Simulation summary

Formula, System, Functional, "Shortest H–Pt distance between the molecule and the surface (H in the molecule, Pt in the surface) [Å]", Hf height of the precursor above the pristine layer's top heavy atom [Å], net Bader charge on the adsorbed molecule [e]
bare Pt(111), "tetrakis(dimethylamido)hafnium adsorbed on a full inhibitor layer of 3-hexyne (bound by hexyne → C6H9* + ½ H2; 3.0 per nm²), less one molecule per cell,, 1.67 nm² cell", r2SCAN+rVV10, 2.88, 1.6, 0.02